Calculations on a Gd2Ba3O7(105) slab (#139) (terminated by half a layer of Ba over BaGd2O2) with DFT (r2SCAN) yield a WF of 3.2 eV.

With r2SCAN with HSE06 band edges, we obtain for C on O's site in BaSi(PO4)2 (C2/m) (site 8j at 0.02 0.25 0.33) (remark: further charges may be stable) a (2+/0) thermodynamic transition level above the valence band edge of 2.63 eV, a (2+/0) thermodynamic transition level below the conduction band edge of 4.76 eV, a (0/−) thermodynamic transition level above the valence band edge of 3.90 eV, a (0/−) thermodynamic transition level below the conduction band edge of 3.50 eV, a (−/2−) thermodynamic transition level above the valence band edge of 5.46 eV and a (−/2−) thermodynamic transition level below the conduction band edge of 1.94 eV.